Compound  System  Functional  Remark  Result
magnesium- and silicon-codoped wurtzite AlN, with 8.33% and 8.33% of cation sites occupied, respectively  film orientation (0001), +3% biaxial strain, single quasi-random Al₄₀Mg₄Si₄N₄₈ supercell, mono-domain  DFT (LDA)  the same calculation in r2SCAN+rVV10 missed its lab check  piezoelectric constant d33,f of a clamped film (along its normal) 9.19 pm/V
HfO₂ (polar orthorhombic Pca2₁) doped with In on 6.25% of the cation sublattice and charge-balanced by vacancies on 1.56% of O sites  (111) thin film under +2% epitaxial strain, equal biaxial, one Hf₃₀In₂O₆₃ SQS supercell, single-domain, Cartesian 1 along the longest lattice vector of the polar cell, 3 along +P with fluorite as the zero of polarization  DFT-r2SCAN  not checked against measurements  piezoelectric constant d33,f of a clamped film (along its normal) -0.96 pm/V
Hf₀.₅Zr₀.₅O₂ (polar orthorhombic Pca2₁) doped with La on 6.25% of the cation sublattice and charge-balanced by vacancies on 1.56% of O sites  (001) thin film under +2% epitaxial strain, equal biaxial, one Hf₁₅Zr₁₅La₂O₆₃ SQS supercell, single-domain, Cartesian 1 along the longest lattice vector of the polar cell, 3 along +P with fluorite as the zero of polarization  r2SCAN+rVV10  not checked against measurements  piezoelectric constant d33,f of a clamped film (along its normal) -6.57 pm/V
HfO₂ in the polar orthorhombic Pca2_1 phase  (111) film, equibiaxial strain 0%, single domain, long axis labelled 1, polarization axis labelled 3 with its sense taken from the fluorite parent  DFT-r2SCAN  not checked against measurements  piezoelectric constant d33,f of a clamped film (along its normal) -1.98 pm/V
Hf₀.₅Zr₀.₅O₂ (polar orthorhombic Pca2₁) doped with Sc on 6.25% of the cation sublattice and charge-balanced by vacancies on 1.56% of O sites  (001) thin film under +1% epitaxial strain, equal biaxial, one Hf₁₅Zr₁₅Sc₂O₆₃ SQS supercell, single-domain, Cartesian 1 along the longest lattice vector of the polar cell, 3 along +P with fluorite as the zero of polarization  DFT-PBEsol  not checked against measurements  piezoelectric constant d33,f of a clamped film (along its normal) -4.34 pm/V
Ge- and Ti-codoped o-Hf₀.₅Zr₀.₅O₂ (Pca2₁), Ge at 6.25% and Ti at 6.25% of the cation sublattice  fully relaxed, one Hf₁₄Zr₁₄Ge₂Ti₂O₆₄ special quasirandom structure (SQS), single-domain, x_1 along the long axis and x_3 along P, with P referenced to fluorite  DFT-HSE06  not checked against measurements; the polar phase is strongly distorted; functionals disagree widely  piezoelectric constant d33,f of a clamped film (along c) -9.76 pm/V
wurtzite ZnO with 16.7% Mg on the cation sublattice  film orientation (0001), +1% biaxial strain, single quasi-random Zn₄₀Mg₈O₄₈ supercell, mono-domain  DFT (LDA)  the same calculation in r2SCAN+rVV10 missed its lab check  piezoelectric constant d33,f of a clamped film (along its normal) 7.61 pm/V
wurtzite GaN with 16.7% Gd on the cation sublattice  film orientation (0001), -2% biaxial strain, single quasi-random Ga₄₀Gd₈N₄₈ supercell, mono-domain  DFT (LDA)  the same calculation in r2SCAN+rVV10 missed its lab check  piezoelectric constant d33,f of a clamped film (along its normal) 2.47 pm/V
ZrO₂ (polar orthorhombic Pca2₁) doped with In on 6.25% of the cation sublattice and charge-balanced by vacancies on 1.56% of O sites  (111) thin film under +2% epitaxial strain, equal biaxial, one Zr₃₀In₂O₆₃ SQS supercell, single-domain, Cartesian 1 along the longest lattice vector of the polar cell, 3 along +P with fluorite as the zero of polarization  DFT (LDA)  not checked against measurements  piezoelectric constant d33,f of a clamped film (along its normal) 0.87 pm/V
polar orthorhombic (Pca21) ZrO2 with Al on 6.25% of the cation sites and compensating vacancies on 1.56% of the O sites  (111) film at 0% biaxial strain, one quasi-random Zr30Al2O63 cell, single domain, axis 1 the long one and 3 along the polarization as counted from fluorite  DFT (LDA)  not checked against measurements; functionals disagree widely  piezoelectric constant d33,f of a clamped film (along its normal) -3.94 pm/V
ZrO₂ in the polar orthorhombic Pca2_1 phase  (111) film, equibiaxial strain -1%, single domain, long axis labelled 1, polarization axis labelled 3 with its sense taken from the fluorite parent  DFT (LDA)  not checked against measurements  piezoelectric constant d33,f of a clamped film (along its normal) -2.45 pm/V
polar orthorhombic (Pca21) Hf0.5Zr0.5O2 with Ce on 6.25% of the cation sites  (111) film at +1% biaxial strain, one quasi-random Hf15Zr15Ce2O64 cell, single domain, axis 1 the long one and 3 along the polarization as counted from fluorite  DFT-r2SCAN  not checked against measurements  piezoelectric constant d33,f of a clamped film (along its normal) -2.49 pm/V
polar orthorhombic (Pca21) ZrO2 with Bi on 18.8% of the cation sites and compensating vacancies on 4.69% of the O sites  stress-free, one quasi-random Zr26Bi6O61 cell, single domain, axis 1 the long one and 3 along the polarization as counted from fluorite  r2SCAN+rVV10  not checked against measurements; a more distorted form of the stress-free polar phase is lower  piezoelectric constant d33,f of a clamped film (along c) -4.87 pm/V
polar orthorhombic (Pca21) HfO₂ with Sn on 6.25% of the cation sites  (111) thin film under +2% epitaxial strain, equal biaxial, one Hf₃₀Sn₂O₆₄ SQS supercell, single-domain, Cartesian 1 along the longest lattice vector of the polar cell, 3 along +P with fluorite as the zero of polarization  DFT-PBEsol  not checked against measurements  piezoelectric constant d33,f of a clamped film (along its normal) -1.62 pm/V
polar orthorhombic (Pca21) Hf0.5Zr0.5O2 with Er on 6.25% of the cation sites and compensating vacancies on 1.56% of the O sites  (001) film at -2% biaxial strain, one quasi-random Hf15Zr15Er2O63 cell, single domain, axis 1 the long one and 3 along the polarization as counted from fluorite  DFT-PBEsol  not checked against measurements  piezoelectric constant d33,f of a clamped film (along its normal) -1.97 pm/V
HfO₂ (polar orthorhombic Pca2₁) doped with Gd on 12.5% of the cation sublattice and charge-balanced by vacancies on 3.12% of O sites  (111) thin film under +2% epitaxial strain, equal biaxial, one Hf₂₈Gd₄O₆₂ SQS supercell, single-domain, Cartesian 1 along the longest lattice vector of the polar cell, 3 along +P with fluorite as the zero of polarization  DFT-r2SCAN  not checked against measurements; the polar phase is strongly distorted; functionals disagree widely  piezoelectric constant d33,f of a clamped film (along its normal) 10.18 pm/V